Calculated properties

According to AM05, monoclinic Al$_3$Hg$_3$Sb$_3$SO$_2$ [Cm] has a mean electron mass of 0.21 electron masses.
According to PET-OMat-S (machine-learned potential), IrPtCu2Al4 [Cmm2] has a lowest optical phonon at the zone centre (negative if imaginary) of 34.61 cm⁻¹.